Computed values

PET-OMat-S (machine-learned potential) predicts that ZnCu2Ag (space group P4/mmm) (remark: without LO-TO splitting) has a maximum zone-center phonon frequency (no LO-TO splitting) of 203 1/cm.
r²SCAN predicts that NiSi (space group C2) has a formation energy from the elements of -0.23 eV atom⁻¹. In the lab, NiSi (Pnma) shows a formation enthalpy of -20.6 kcal/mol (298 K).
HSE06 gives FeIn4 (space group Im-3m) a calculated VBM–CBM gap of 0.00 eV.
PBEsol gives ReFe (space group Pmma) a B0 of 359 GPa.